DFT results

Compound & Space group & System & Theory & Mean outward shift of the defect site's first shell of neighbours [Å] & Largest shift of a host atom [Å] \\
\hline
NbS (niobium sulfide) & #164 & neutral Vac$_{\mathrm{S}}$, supercell of 36 atoms & r²SCAN & 0.027 & 0.064 \\
ZrHf$_{3}$C$_{2}$N$_{2}$ & #139 & neutral Vac$_{\mathrm{Hf}}$ (next to 2 C and 4 N), supercell of 32 atoms & r²SCAN & 0.114 & 0.119 \\
lithium nitrate & R$\bar{3}$c & neutral Li vacancy (V$_\text{Li}$), 40 atoms per supercell & GGA-PBEsol & 0.103 & 0.124 \\
ZnFeNiO4 & Imma & neutral O vacancy (next to 1 Fe, 2 Ni and 1 Zn), 28-atom cell & GGA-PBE & 0.005 & 0.098 \\